r2SCAN with spin–orbit coupling gives RhSi (Pnma) (remark: not checked against measurements) a squared Drude plasma frequency (ħω_p)² along a of 1.46 eV², a squared Drude plasma frequency (ħω_p)² along b of 11.9 eV² and a square of the intraband plasma energy along the c axis of 5.33 eV².